r2SCAN meta-GGA predicts that Sr2Ag4InGa3 (P-4m2) has a lightness in the CIE L*a*b* color space of 88, a redness (a*) of -3, a b* of 7 and a CIELAB chroma C* of 8.